Task: estimate the HSE06 result for N substituting for C (next to 4 Si) in TiTa2Si2C5 [P3m1] (1 out of 15).
Answer: density of states within about 0.4 eV of the Fermi energy 0.283 states/eV per atom

Task: estimate the PBEsol result for Cd substituting for In (site 1 of 2) in Ti12In3Sn intermetallic [Pmmm] (1 out of 6).
Answer: density of states within about 0.4 eV of the Fermi energy 1.396 states/eV per atom

Task: estimate the r2SCAN+rVV10 result for Mg substituting for Ti (site 2 of 3) in Ti5Cu3 intermetallic [P4/mmm] (1 out of 20).
Answer: density of states within about 0.4 eV of the Fermi energy 0.937 states/eV per atom

Q: What does PBEsol give for the neutral W vacancy (site 2 of 3) in W3Rh5 intermetallic [Amm2] (32-atom host supercell)?
A: The density of states within about 0.4 eV of the Fermi energy is 0.743 states/eV per atom.

Q: What does AM05 give for VNbCSn [P-3m1]?
A: The density of states within about 0.4 eV of the Fermi energy is 0.642 states/eV per atom.

Q: What does r2SCAN give for vanadium substituting for Ti in L12 Pd3Ti (1 out of 8) (remark: doubtful)?
A: The density of states within about 0.4 eV of the Fermi energy is 0.327 states/eV per atom and the net spin magnetic moment per cell is 2.02 Bohr magnetons.

Q: What does HSE06 give for AgBF5 [P4/n]?
A: The density of states within about 0.4 eV of the Fermi energy is 0.073 states/eV per atom.

Task: estimate the HSEsol result for Ag substituting for Ir in ScHfIr2 [P4/mmm] (1 in 16).
Answer: density of states within about 0.4 eV of the Fermi energy 0.350 states/eV per atom

Q: What does HSE06 give for MgYIn [P31m]?
A: The density of states within about 0.4 eV of the Fermi energy is 0.212 states/eV per atom.

Q: What does PBEsol give for the neutral Ni vacancy in CoNi intermetallic [P-3m1] (36-atom host supercell)?
A: The density of states within about 0.4 eV of the Fermi energy is 1.100 states/eV per atom, the spin polarization near the Fermi level is -62.20 % and the largest on-site spin moment is 1.704 Bohr magnetons.

Task: estimate the PBEsol result for a neutral B interstitial defect in Sc2ZrPd3 intermetallic [P4/mmm] (24-atom host supercell).
Answer: density of states within about 0.4 eV of the Fermi energy 0.680 states/eV per atom

Task: estimate the N12 result for In substituting for Ga in GaTa2C MAX phase (1 out of 8).
Answer: density of states within about 0.4 eV of the Fermi energy 0.353 states/eV per atom

Q: What does PBEsol give for Ni2Fe2ZrHf7As4 [Cm]?
A: The density of states within about 0.4 eV of the Fermi energy is 0.724 states/eV per atom and the energy of mixing ΔE_mix (reference states: Zr4FeNiAs2 and Hf4FeNiAs2, both in space group Pm) is 4.300 meV atom⁻¹.

Q: What does HSE06 give for La2NiPdZn intermetallic [Cm]?
A: The density of states within about 0.4 eV of the Fermi energy is 0.563 states/eV per atom and the energy of mixing ΔE_mix (reference states: La2Ni2Zn and La2Pd2Zn, both in space group Immm) is 5.439 meV atom⁻¹.

Task: estimate the r2SCAN result for Sn substituting for Ge in Mn2FeGeN [I4/mcm] (1 in 8) (remark: doubtful: it relaxed to a cell whose proportions differ from the given one's by over 8%).
Answer: density of states within about 0.4 eV of the Fermi energy 0.589 states/eV per atom, spin polarization near the Fermi level -59.60 %, net spin magnetic moment per cell 73.87 Bohr magnetons and largest on-site spin moment 3.309 Bohr magnetons

Task: estimate the PBEsol result for the neutral Se vacancy in hafnium selenide (Hf5Se4) [I4/m] (27-atom host supercell).
Answer: density of states within about 0.4 eV of the Fermi energy 0.569 states/eV per atom